First-principles data

According to MACE-MPA-0 (machine-learned potential), LaC$_8$ (P6/mmm, #191) has a Voigt–Reuss–Hill shear modulus of 90.72 GPa, an isotropic Young's modulus in the Voigt–Reuss–Hill (VRH) scheme of 238.1 GPa, a C$_{11}$ of 604.3 GPa, a C$_{12}$ of 114.9 GPa, a C$_{13}$ of 44.74 GPa and a C$_{33}$ of 364.0 GPa.
At the PET-OMat-S (machine-learned potential) level, NbV$_5$N$_3$ (Cm, #8) shows a Voigt–Reuss–Hill shear modulus of 110.1 GPa, an isotropic Young's modulus in the Voigt–Reuss–Hill (VRH) scheme of 288.3 GPa, a highest zone-center phonon frequency of the computed cell of 660.8 cm-1, a ΔE$_{mix}$ vs. P$\bar{3}$1m Nb$_2$N and P$\bar{3}$1m V$_2$N of 35.72 meV atom⁻¹, a Hill-averaged Poisson ratio of 0.309 and a longitudinal wave speed c$_L$ in a polycrystal of 7.862 km/s.
According to DFT-PBEsol, ScY$_4$N$_5$ (I4/m, #87) has a Voigt–Reuss–Hill shear modulus of 131.5 GPa, an isotropic Young's modulus in the Voigt–Reuss–Hill (VRH) scheme of 315.9 GPa, a C$_{11}$ of 355.5 GPa, a C$_{12}$ of 89.45 GPa, a C$_{13}$ of 86.16 GPa and a C$_{33}$ of 352.7 GPa.
At the PET-OMat-S (machine-learned potential) level, HfTiAuCu (P4mm, #99) shows a Voigt–Reuss–Hill shear modulus of 69.22 GPa, an isotropic Young's modulus in the Voigt–Reuss–Hill (VRH) scheme of 177.0 GPa, a C$_{11}$ of 192.5 GPa, a C$_{12}$ of 106.2 GPa, a C$_{13}$ of 95.98 GPa and a C$_{33}$ of 216.7 GPa.